Calculated properties

According to HSE06+rVV10 on r2SCAN+rVV10 geometries, single Sn adatom on a free-standing pristine 1H-MoTe₂ monolayer (remark: the same calculation in r2SCAN+rVV10 missed its lab check; a lower state that displaces an atom of the sheet isn't counted) has a maximum binding energy over all sites, relative to the free atom (positive = bound) of 1.23 eV.